DFT (r2SCAN) run on cubic Pt [Fm-3m, #225], ISF lying in the (111) plane, ε_∥ = −2% (biaxial, in-plane, tension positive) (remark: not checked against measurements) finished: fault energy = 242 mJ/m²